At the r2SCAN with HSE06's shift level, amorphous Ti43Nb38Ge19 oxide (remark: a learned potential made the glass) shows a theoretical E_Tauc of 4.120 eV and a real part of the refractive index at 633 nm of 2.167.
According to r2SCAN with HSE06's shift, a-SiZnOx (Si:Zn = 63:37) (remark: a learned potential made the glass) has a theoretical E_Tauc of 4.683 eV and a real part of the refractive index at 633 nm of 1.598.
At the r2SCAN with HSE06's shift level, glassy Si0.68Li0.32O1.52 (remark: a learned potential made the glass) shows a theoretical E_Tauc of 6.808 eV and a real part of the refractive index at 633 nm of 1.516.
At the r2SCAN with HSE06's shift level, glassy lanthanum hafnium oxynitride (Hf/(La+Hf) = 0.4, N/(N+O) = 0.07) (remark: a learned potential made the glass) shows a theoretical E_Tauc of 4.336 eV and a real part of the refractive index at 633 nm of 2.115.